Computed values

Crystal & Space group & System & Functional & Result \\
\hline
Al₄GaN₂P₃(100) slab & I-4m2 & 7.2 Å slab & r²SCAN & ionization energy 4.83 eV \\
elpasolite-type FeLiK₂F₆ & - & - & r2SCAN+rVV10 & largest spin moment on one atom 4.162 μB \\